Simulation summary

r²SCAN run on Ga3VO7 in R3m, #160, Ti_Ga, substituted fraction x = 1/9 finished: substitution energy E_sub = -3.0 eV
PBEsol run on VIrCoGa in F-43m, #216, Au_Co, substituted fraction x = 1/8 finished: substitution energy E_sub = 1.6 eV
MACE-MPA-0 (machine-learned potential) run on A15 Cr3Rh, Ti_Cr, substituted fraction x = 1/24 finished: substitution energy E_sub = -1.0 eV
r²SCAN run on BaIrO3 in C2/c, As substituting for O (site 5 of 5), 1 in 18 finished: substitution energy E_sub = 4.2 eV
r²SCAN run on LaSbP2 in Cm, #8, Ba_La, substituted fraction x = 1/9 finished: substitution energy E_sub = 1.8 eV
PET-MAD-S 1.6 (machine-learned potential) run on cubic palladium diselenide, Cd_Pd, substituted fraction x = 1/8 finished: substitution energy E_sub = -0.2 eV
BEEF-vdW run on LaYAgZn in F-43m, Li substituting for Ag, 1 in 8 (remark: doubtful: it includes the strain energy of another functional's geometry) finished: substitution energy E_sub = 0.6 eV
HSE06 run on Sc4Ru7Ge6 in Im-3m, #229, Si_Ge, substituted fraction x = 1/12 (remark: doubtful: it includes the strain energy of another functional's geometry) finished: substitution energy E_sub = -0.4 eV
HSE06 run on Ba3Hf2InO9 in P-3m1, #164, Ca_Ba (site 1 of 2), substituted fraction x = 1/6 (remark: doubtful: it includes the strain energy of another functional's geometry) finished: substitution energy E_sub = 0.6 eV
PBEsol run on Al5N3O3 in Pmm2, #25, P_O (2-fold site), substituted fraction x = 1/12 finished: substitution energy E_sub = 5.9 eV
PET-OMat-S+D3(BJ) (machine-learned potential) run on enargite-type copper selenophosphate, C_P, substituted fraction x = 1/4 finished: substitution energy E_sub = 2.3 eV
r²SCAN run on Mo3B2 in P4/mbm, #127, Pt_Mo (12-fold site), substituted fraction x = 1/18 (remark: doubtful) finished: substitution energy E_sub = 0.0 eV
HSE06 run on PdTl2Br2Cl4 in I4/mmm, #139, Zn_Tl, substituted fraction x = 1/8 (remark: doubtful: it includes the strain energy of another functional's geometry) finished: substitution energy E_sub = 1.3 eV
r2SCAN+rVV10 run on BeCd4Te5 in I-4, #82, Zn_Cd, substituted fraction x = 1/12 (remark: doubtful: it includes the strain energy of another functional's geometry) finished: substitution energy E_sub = 0.0 eV
rev-vdW-DF2 run on Ti2RhSi2 in P4/mbm, #127, As_Si, substituted fraction x = 1/12 (remark: doubtful: it includes the strain energy of another functional's geometry) finished: substitution energy E_sub = 0.4 eV
SevenNet-l3i5 (machine-learned potential) run on CuCNS in P63mc, I substituting for S, 1 in 8 finished: substitution energy E_sub = 1.4 eV
r2SCAN+rVV10 run on CsMg2Cd2As3 in Pmmm, #47, Ag_Cd, substituted fraction x = 1/8 (remark: doubtful: it includes the strain energy of another functional's geometry) finished: substitution energy E_sub = 1.0 eV
r²SCAN run on monazite-type LaAsO4 in P21/c, Si substituting for As, 1 in 4 (remark: doubtful: two programs disagree under PBEsol) finished: substitution energy E_sub = -2.2 eV
PBEsol run on BaMoO3 in R-3m, #166, Ce_Ba, substituted fraction x = 1/7 finished: substitution energy E_sub = 0.9 eV
MS1 run on HfCrSi in Pnma, #62, Ta_Hf, substituted fraction x = 1/8 (remark: doubtful: it includes the strain energy of another functional's geometry) finished: substitution energy E_sub = 0.5 eV
MS0 run on In4As3Sb in P1, Ge substituting for Sb, 1 in 4 (remark: doubtful: it includes the strain energy of another functional's geometry) finished: substitution energy E_sub = 0.9 eV
HSE06 run on Sn2Ge3Si7 in Cm, #8, As_Ge (next to 2 Ge and 2 Si), substituted fraction x = 1/9 (remark: doubtful: it includes the strain energy of another functional's geometry) finished: substitution energy E_sub = 0.6 eV
r2SCAN+rVV10 run on M-type lutetium orthotantalate in C2/c, #15, Fe_Ta, substituted fraction x = 1/4 (remark: doubtful: it includes the strain energy of another functional's geometry) finished: substitution energy E_sub = 7.9 eV
rev-vdW-DF2 run on MgRuRhSi in F-43m, #216, Ga_Si, substituted fraction x = 1/8 (remark: doubtful: it includes the strain energy of another functional's geometry) finished: substitution energy E_sub = 0.6 eV